First-principles data

compound  space group  system  method  remark  result  measured
MgAu4Sn  F-43m  on the lattice of MgCu4Sn  GGA-PBE  -  average DOS within approximately ±0.2 eV of the Fermi level 0.233 states/eV per atom  -
PbNbBa₂O₆  Amm2  -  GGA-PBE  doubtful  average DOS within approximately ±0.2 eV of the Fermi level 0.058 states/eV per atom  -
TlLi₃Te₃  Pm-3m  ε_biax = +1% in the (111) plane  r²SCAN  -  average DOS within approximately ±0.2 eV of the Fermi level 0.408 states/eV per atom  -
Sn₂AgAuLi₂  P-6m2  (0001) plane strained biaxially by +2%, remaining dimensions unchanged  RPBE+D3  -  average DOS within approximately ±0.2 eV of the Fermi level 0.295 states/eV per atom; strain energy 7.432 meV per atom; ⟨σ_∥⟩ (tension positive) 2.681 GPa  -
CdAu₂Rh₄Li  Pmmm  -  LDA  -  average DOS within approximately ±0.2 eV of the Fermi level 1.446 states/eV per atom  -
Au₃K₂  Immm  -  r²SCAN  -  average DOS within approximately ±0.2 eV of the Fermi level 0.197 states/eV per atom  -
AlBiTiScO₆  R3  ε_biax = -0.8% in the (0001) plane  GGA-PBEsol  doubtful: the cells may differ in a second way, such as a distortion that only some of them made, so their differences needn't come from the stated change  average DOS within approximately ±0.2 eV of the Fermi level 0.425 states/eV per atom; spin polarization near the Fermi level 37.61 %; maximum site-projected spin moment 0.185 μ_B; strain energy 3.095 meV per atom; ⟨σ_∥⟩ (tension positive) 1.198 GPa  -
Pt₂Co₂SiSn₃  Pm  lattice parameters set to Pt₂Co₂SiGe₃ values  r2SCAN+rVV10  -  average DOS within approximately ±0.2 eV of the Fermi level 0.264 states/eV per atom  -
PbMg  Pmma  (001) plane strained biaxially by +3%, remaining dimensions unchanged  GGA-PBEsol  doubtful  average DOS within approximately ±0.2 eV of the Fermi level 0.417 states/eV per atom; strain energy 13.57 meV per atom  -
CoBiO₃  R3c  -  GGA-PBEsol  doubtful  average DOS within approximately ±0.2 eV of the Fermi level 0.330 states/eV per atom  -
Ta4NbC5  R-3m  -  GGA-PBEsol  -  average DOS within approximately ±0.2 eV of the Fermi level 0.339 states/eV per atom  -
Ga₂Cd₃Pt₃  Pmm2  [001] axis strained uniaxially by +1.6%  optB86b-vdW  -  average DOS within approximately ±0.2 eV of the Fermi level 0.329 states/eV per atom; strain energy 0.715 meV per atom; stress along the uniaxial loading direction (positive for tension) 0.912 GPa  -
Al₆NbTi  C2/m  -  GGA-PBE  -  average DOS within approximately ±0.2 eV of the Fermi level 0.329 states/eV per atom  -
CuCdO₂  R3m  [0001] axis strained uniaxially by +1%  LDA  -  average DOS within approximately ±0.2 eV of the Fermi level 0.810 states/eV per atom; average band velocity magnitude at E_F 1.916 10⁵ m/s; maximum site-projected spin moment 0.000 μ_B  -
AlHfCSi  R3m  -  GGA-PBE  -  average DOS within approximately ±0.2 eV of the Fermi level 0.401 states/eV per atom; average band velocity magnitude at E_F 5.120 10⁵ m/s  -
body-centered tetragonal Sn  I4/mmm  ε_biax = -2.4% in the (110) plane  LAK  -  average DOS within approximately ±0.2 eV of the Fermi level 0.537 states/eV per atom; average band velocity magnitude at E_F 15.20 10⁵ m/s; ⟨σ_∥⟩ (tension positive) -0.694 GPa  -
PdTiGe  P-62m  uniaxial strain ∥ [11-20]: -3%, transverse dimensions constant  GGA-PBEsol  -  average DOS within approximately ±0.2 eV of the Fermi level 0.491 states/eV per atom; strain energy 12.37 meV per atom; stress along the uniaxial loading direction (positive for tension) -8.676 GPa  -
WNbS₂Se₂  -  2D sheet, uniaxially strained by -0.5% along a shortest lattice vector  GGA-PBEsol  -  average DOS within approximately ±0.2 eV of the Fermi level 0.537 states/eV per atom; strain energy 0.320 meV per atom; 2D uniaxial stress σ (positive in tension) -0.568 N/m  -
Zr3MoN4  Cmmm  on the lattice of Ti3MoN4  GGA-PBEsol  -  average DOS within approximately ±0.2 eV of the Fermi level 0.274 states/eV per atom  -
V  Im-3m  -  GGA-PBEsol  -  average DOS within approximately ±0.2 eV of the Fermi level 1.709 states/eV per atom; average band velocity magnitude at E_F 4.091 10⁵ m/s; G_H 35.32 GPa; aggregate Young's modulus Y (VRH) 100.0 GPa; elastic stiffness coefficient c11 291.1 GPa; elastic stiffness coefficient c12 151.6 GPa  shear modulus 47.1 GPa, Young's modulus 127 GPa, C11 228.7 GPa (cubic, single crystal, 300 K), C12 119 GPa (cubic, single crystal, 293 K)
Ni2GeSi  Pmn21  -1.2% uniaxial strain along [100]  RPBE  -  average DOS within approximately ±0.2 eV of the Fermi level 0.321 states/eV per atom  -
SnCuO₂  P4mm  -  LDA  -  average DOS within approximately ±0.2 eV of the Fermi level 0.422 states/eV per atom; average band velocity magnitude at E_F 3.365 10⁵ m/s  -
Zr₂W₃Si₄  C2/m  -  TPSS  -  average DOS within approximately ±0.2 eV of the Fermi level 0.555 states/eV per atom  -
1T-TiSe2  P-3m1  at 2 GPa  GGA-PBE  -  average DOS within approximately ±0.2 eV of the Fermi level 0.307 states/eV per atom; average band velocity magnitude at E_F 3.927 10⁵ m/s; enthalpy with the P42/nmc phase taken as zero -350.8 meV per atom  -